When an O atom (bonded to 3 In; 3.21 Å from the defect) at an O vacancy (charge 0; the missing O was bonded to 2 In and 1 Ga; nearest metals In at 1.4 Å, Ga at 1.7 Å, In at 2.2 Å, Ga at 3.7 Å and Ga at 3.7 Å) in amorphous InGaZnO4 is calculated with DFT (r2SCAN) (remark: such values missed their lab check; a learned potential made the glass), the ¹⁷O C_Q is 4.69 MHz and the asymmetry parameter of the nuclear quadrupole interaction is 0.87.